Crystal  System  Theory  Remark  Mean phonon energy (hole capture at charge -1) [meV]
germanium-I  Nb_Ge center  HSE06  an unsure finite-size correction; a charge may not be stable; unreliable, as a larger cell changes the relaxation energy greatly; this method missed its lab check on levels  19